{"formula": "CuHg2InTe4", "sg": "Cm", "xc": "MACE-MPA-0 (machine-learned potential)", "lowest Γ-point phonon frequency excluding acoustic modes (imaginary reported as negative) [cm⁻¹]": 23.17}
{"formula": "tetragonal Hg2Mg2Se3Te", "sg": "#115", "xc": "DFT (r2SCAN)", "lowest Γ-point phonon frequency excluding acoustic modes (imaginary reported as negative) [cm⁻¹]": 12.01}
{"formula": "orthorhombic AgCuLa4Mg6", "sg": "#42", "xc": "SevenNet-l3i5 (machine-learned potential)", "remark": "doubtful: it relaxed to a cell whose proportions differ from the given one's by over 8%", "lowest Γ-point phonon frequency excluding acoustic modes (imaginary reported as negative) [cm⁻¹]": -54.36}
{"formula": "rhombohedral La2MgO6Sn", "sg": "#148", "xc": "MACE-MPA-0 (machine-learned potential)", "lowest Γ-point phonon frequency excluding acoustic modes (imaginary reported as negative) [cm⁻¹]": -43.36}
{"formula": "3R-MoS2", "sg": "R3m", "case": "+1% uniaxial strain along [1-100]", "xc": "r2SCAN+D3(BJ)", "lowest Γ-point phonon frequency excluding acoustic modes (imaginary reported as negative) [cm⁻¹]": 287.3}
{"formula": "rhombohedral AlIn4N2P3", "sg": "#160", "xc": "DFT-PBEsol", "lowest Γ-point phonon frequency excluding acoustic modes (imaginary reported as negative) [cm⁻¹]": 36.82}
{"formula": "rhombohedral C2Cr2Nb", "sg": "#166", "xc": "DFT (r2SCAN)", "lowest Γ-point phonon frequency excluding acoustic modes (imaginary reported as negative) [cm⁻¹]": 134.8}
{"formula": "tetragonal Al2Ba3Zn", "sg": "#123", "xc": "hybrid DFT (HSE06)", "lowest Γ-point phonon frequency excluding acoustic modes (imaginary reported as negative) [cm⁻¹]": 51.07}
{"formula": "monoclinic CsFH", "sg": "#12", "xc": "PBEsol+D4", "lowest Γ-point phonon frequency excluding acoustic modes (imaginary reported as negative) [cm⁻¹]": 35.97, "mean electronic dielectric constant ε∞": 2.252, "direction-averaged n(0)": 1.501}
{"formula": "tetragonal Be4CdTe5", "sg": "#119", "xc": "PET-MAD-S 1.6 (machine-learned potential)", "lowest Γ-point phonon frequency excluding acoustic modes (imaginary reported as negative) [cm⁻¹]": 44.66, "directionally averaged lattice thermal conductivity κL at 300 K [W/mK]": 12.89, "in-plane (⊥ c) lattice thermal conductivity at 300 K [W/mK]": 16.25, "κl,avg (300 K, no isotope scattering) [W/mK]": 14.18}
{"formula": "cubic titanium disulfide", "sg": "#227", "case": "biaxially strained by -1.5% in the (110) plane", "xc": "PET-MAD-S 1.6+D3(BJ) (machine-learned potential)", "lowest Γ-point phonon frequency excluding acoustic modes (imaginary reported as negative) [cm⁻¹]": 109.5}
{"formula": "trigonal Au2GaPbZn", "sg": "#156", "xc": "DFT-PBEsol", "lowest Γ-point phonon frequency excluding acoustic modes (imaginary reported as negative) [cm⁻¹]": 40.51}
{"formula": "rhombohedral As4Ga3In2Sb", "sg": "#160", "case": "+2% equibiaxial strain in (0001), other strain components zero", "xc": "DFT (r2SCAN)", "lowest Γ-point phonon frequency excluding acoustic modes (imaginary reported as negative) [cm⁻¹]": 32.24}
{"formula": "Ba2ScSbO6", "sg": "Fm-3m", "case": "+0.75% biaxial strain in the (001) plane", "xc": "DFT (r2SCAN)", "lowest Γ-point phonon frequency excluding acoustic modes (imaginary reported as negative) [cm⁻¹]": 116.3, "mean electronic dielectric constant ε∞": 4.203, "direction-averaged n(0)": 2.050, "double refraction (ne − no)": 0.003}
{"formula": "PtPd2Cd", "sg": "P4/mmm", "xc": "DFT (LDA)", "lowest Γ-point phonon frequency excluding acoustic modes (imaginary reported as negative) [cm⁻¹]": 123.7}
{"formula": "orthorhombic Ni6TiZn", "sg": "#65", "xc": "DFT-PBEsol", "lowest Γ-point phonon frequency excluding acoustic modes (imaginary reported as negative) [cm⁻¹]": 106.6}